DFT results

α-Ti, (10-10) in-plane biaxial strain of -1.2% | AM05 (remark: without LO-TO splitting) | ω_max(Γ) 212 1/cm
CsPbI3 (I4/mcm) | PBEsol (remark: without LO-TO splitting) | ω_max(Γ) 115 1/cm
SiN2 (Pa-3), +0.5% uniaxial strain parallel to [110] | r²SCAN (remark: without LO-TO splitting) | ω_max(Γ) 1018 1/cm
fluorite-type PtAl2 (Fm-3m), -2.4% uniaxial strain parallel to [111] | r²SCAN (remark: without LO-TO splitting) | ω_max(Γ) 302 1/cm
ordered Mg0.75Hg0.25O (P3m1) | PBEsol (remark: without LO-TO splitting) | ω_max(Γ) 635 1/cm
CuAl4InO8 (R3m) | HSEsol (remark: without LO-TO splitting) | ω_max(Γ) 771 1/cm
ordered Ga1.5Al0.5NAs (Cm) | PET-OMAD-S (machine-learned potential) (remark: without LO-TO splitting) | ω_max(Γ) 533 1/cm
ordered HgGe0.5Si0.5As2 (I-4) | PET-OMat-S (machine-learned potential) (remark: without LO-TO splitting) | ω_max(Γ) 345 1/cm
orthorhombic SnS (Pnma), (010) in-plane biaxial strain of -2.4% | r²SCAN (remark: without LO-TO splitting) | ω_max(Γ) 296 1/cm
Ag3ZrF7 (silver zirconium fluoride) (Cm) | r²SCAN (remark: without LO-TO splitting) | ω_max(Γ) 546 1/cm
ordered Al0.5In0.5Te0.5S2.5 (P1), lattice parameters set to InGaTeS5 values | PBEsol (remark: without LO-TO splitting) | ω_max(Γ) 469 1/cm
Ag2CdGeSeSTe2 (Cm) | r²SCAN (remark: without LO-TO splitting) | ω_max(Γ) 323 1/cm
Ga4AlNAs4 (R3m) | MACE-MPA-0 (machine-learned potential) (remark: without LO-TO splitting) | ω_max(Γ) 635 1/cm
GeSe2 (I-42d), (110) in-plane biaxial strain of -3% | r²SCAN (remark: without LO-TO splitting) | ω_max(Γ) 301 1/cm
AlNb2C2 (aluminum niobium carbide) (Immm) | r²SCAN (remark: without LO-TO splitting) | ω_max(Γ) 625 1/cm
ordered Zn0.5Cd0.5O (P4/mmm) | MACE-MPA-0 (machine-learned potential) (remark: without LO-TO splitting) | ω_max(Γ) 452 1/cm
V3WAl2C2 (vanadium tungsten aluminum carbide) (P3m1) | PET-OMat-S (machine-learned potential) (remark: without LO-TO splitting) | ω_max(Γ) 673 1/cm
BaGeAs2O8 (C2/m) | PBEsol (remark: without LO-TO splitting) | ω_max(Γ) 897 1/cm